DFT results

Crystal & Case & Theory & Remark & Principal ²⁷Al hyperfine value (smallest in size) [MHz] & Principal ²⁷Al hyperfine value (middle in size) [MHz] & Principal ²⁷Al hyperfine value (largest in size) [MHz] \\
\hline
wurtzite AlN & nitrogen-site oxygen complexed with aluminum-site hafnium, charge +1, spin 1/2, about C1 symmetry, nucleus: Al with 4 N at 1.88 to 1.90 Å, 5.28 Å from the atom with the most spin & HSE06 hybrid DFT & the isotropic part lacks core polarization & 25.9 & 26.2 & 30.5 \\